First-principles data

At the r²SCAN level, trigonal RbMoSeO6 in No. 149 ([11-20] axis strained uniaxially by +2%) shows a volume of 15.9 Å³/atom.